Computed values

Within rev-vdW-DF2, Mg2In2S3Te2 in P-3m1 is found to have a directional harmonic mean hole mass ⟨1/mh*⟩⁻¹ of 0.250 m_e, an arithmetic mean of the Voigt and Reuss shear moduli of 16.69 GPa, a Young's modulus (Voigt–Reuss–Hill average) of 42.69 GPa, a C11 of 68.26 GPa and a C12 of 28.86 GPa.

BaZnTiSe4 in P4/nbm was studied in r²SCAN, where its directional harmonic mean hole mass ⟨1/mh*⟩⁻¹ equals 0.769 m_e.

Within r2SCAN+D3(BJ)-ATM, Ca2AlBiO6 in R3 (remark: doubtful) is found to have a directional harmonic mean hole mass ⟨1/mh*⟩⁻¹ of 2.991 m_e.

SnZnS2 in R3m was studied in r2SCAN+rVV10, where its directional harmonic mean hole mass ⟨1/mh*⟩⁻¹ equals 0.582 m_e.

Pb3Ga2O6 in I4/mmm was studied in mBJ, where its directional harmonic mean hole mass ⟨1/mh*⟩⁻¹ equals 0.934 m_e.

arsenic sulfoiodide in C2/m was studied in vdW-DF3-opt2, where its directional harmonic mean hole mass ⟨1/mh*⟩⁻¹ equals 0.488 m_e.

Rb2PdAsP in P21/m was studied in r²SCAN (remark: doubtful), where its directional harmonic mean hole mass ⟨1/mh*⟩⁻¹ equals 0.767 m_e.

AgCdAlTe3 in Cm was studied in r2SCAN+rVV10 (remark: doubtful), where its directional harmonic mean hole mass ⟨1/mh*⟩⁻¹ equals 0.623 m_e.